DFT results

crystal  symmetry  case  method  remark  result
Mo2SeTe3  Pmm2  -  rVV10  doubtful: it includes the strain energy of another functional's geometry  enthalpy of formation -0.22 eV per atom
HfZrS4  C2/m  free-standing 2D crystal, 2 layers  PBE+D3(BJ)  -  ionization potential (IP) 6.35 eV
K3BiO3  P213  Pb substituting for Bi, 1 in 4  mBJ  -  calculated largest eigenvalue gap in the neighborhood of the Fermi level 2.760 eV; calculated energy gap between occupied and unoccupied states 1.718 eV
Cs2PdI6  Fm-3m  Pt substituting for Pd, 1 in 4  PBEsol  -  substitution energy E_sub -0.14 eV